Simulation summary

- bare tungsten(110), MoCl5 adsorbed on a full inhibitor layer of pinacolborane (bound by HBpin → BC6H12O2* + ½ H2; 2.7 per nm²), 1.48 nm² cell: r²SCAN+rVV10 (remark: it binds more strongly between the inhibitors; the adsorbed precursor is ionized, so this holds only at about one per cell) closest Cl···H contact, Cl of the molecule to H of an inhibitor 2.38 Å, total Bader charge of the adsorbed molecule -0.87 e